Q: What does ωB97X-D3(BJ) give for the gas-phase abstraction Ru(acac)2(CO)2 + CH3 → Ru(CH3C(O)CHC(CH2)O)(acac)(CO)2 + CH4 (acac: acetylacetonate)?
A: The Hirshfeld partial charge on the Ru atom of the first product is 0.45 e, the newly formed C–H bond distance in product 2 is 1.10 Å, the Mayer bond order of the second product's new carbon–hydrogen bond is 1.00 and the C Hirshfeld charge (product 2) is -0.17 e.